First-principles data

According to LDA, a bilayer of α-In2Se3-type Ga2Se3 (fourfold side up) on α-In2Se3-type Ga2Se3 (fourfold side down) in AbBcA CaBbC stacking (sites lettered from the bottom, anions in capitals) (remark: not checked against measurements) has a valence band maximum relative to the vacuum above of -4.919 eV and a conduction band minimum relative to the vacuum above of -4.118 eV.
At the rev-vdW-DF2 with spin-orbit coupling level, a 5-layer stack of WSe2 in AbA BcB CaC BcB CaC stacking (registry given bottom first, anions in caps) (remark: not checked against measurements) shows a valence band maximum relative to the vacuum above (at Γ) of -5.062 eV, a share of the valence band maximum on layer 1 from the bottom of 3 %, a share of the valence band maximum on layer 2 from the bottom of 22 %, a share of the valence band maximum on layer 3 from the bottom of 42 %, a share of the valence band maximum on layer 4 from the bottom of 27 % and a share of the valence band maximum on layer 5 from the bottom of 6 %.
According to HSE06 on r2SCAN+rVV10 geometries, 4 ML WS<sub>2</sub> with layer sequence (AbA)(BcB)(CaC)(AbA) (registry given bottom first, anions in caps) (remark: not checked against measurements) has a valence band maximum relative to the vacuum above (at Γ) of -5.618 eV, a share of the valence band maximum on layer 1 from the bottom of 6 %, a share of the valence band maximum on layer 2 from the bottom of 31 %, a share of the valence band maximum on layer 3 from the bottom of 47 %, a share of the valence band maximum on layer 4 from the bottom of 17 % and a conduction band minimum relative to the vacuum above (at K) of -3.947 eV.
According to r2SCAN+rVV10, an antiparallel bilayer of BN in Ab Ba stacking (sites lettered from the bottom, anions in capitals) (remark: not checked against measurements) has a valence band maximum relative to the vacuum above (at 0.95 of the way from Γ to K) of -6.071 eV, a share of the valence band maximum on layer 1 from the bottom of 50 %, a share of the valence band maximum on layer 2 from the bottom of 50 %, a conduction band minimum relative to the vacuum above (at M) of -0.977 eV, a share of the conduction band minimum on layer 1 from the bottom of 50 % and a share of the conduction band minimum on layer 2 from the bottom of 50 %.
At the LDA level, a 3-layer stack of α-In2Se3 (fourfold side down) in AbBcA BcCaB CaAbC stacking (sites lettered from the bottom, anions in capitals) (remark: not checked against measurements; rough, as the gap is nearly or fully closed) shows a valence band maximum relative to the vacuum above of -6.486 eV and a conduction band minimum relative to the vacuum above of -6.565 eV.
At the rev-vdW-DF2 with spin-orbit coupling level, a 5-layer stack of MoS2 in AbA BcB CaC AbA CaC stacking (registry given bottom first, anions in caps) (remark: not checked against measurements) shows a valence band maximum relative to the vacuum above (at Γ) of -5.511 eV, a share of the valence band maximum on layer 1 from the bottom of 1 %, a share of the valence band maximum on layer 2 from the bottom of 10 %, a share of the valence band maximum on layer 3 from the bottom of 34 %, a share of the valence band maximum on layer 4 from the bottom of 44 % and a share of the valence band maximum on layer 5 from the bottom of 11 %.
At the LDA level, an α-In2Se3-type monolayer of In2S3 (relaxed from a polar start, fourfold metal below and sixfold above) (remark: not checked against measurements; another form is lower than the polar one) shows a valence band maximum relative to the vacuum above of -7.170 eV and a conduction band minimum relative to the vacuum above of -6.032 eV.
At the r2SCAN+rVV10 level, a GaS/α-In<sub>2</sub>Se<sub>3</sub> heterostructure (monolayer on polar monolayer) (2×2/√3×√3 stacking, 30° rotation, mismatch taken up by the polar layer, its dipole and fourfold-coordinated side facing GaS) (remark: not checked against measurements) shows a valence band maximum relative to the vacuum above (at 0.53 of the way from Γ to K in the supercell's folded zone) of -5.482 eV, a share of the valence band maximum on layer 1 from the bottom of 100 %, a share of the valence band maximum on layer 2 from the bottom of 0.00 %, a conduction band minimum relative to the vacuum above (at Γ in the supercell's folded zone) of -4.379 eV, a share of the conduction band minimum on layer 1 from the bottom of 93 % and a share of the conduction band minimum on layer 2 from the bottom of 7 %.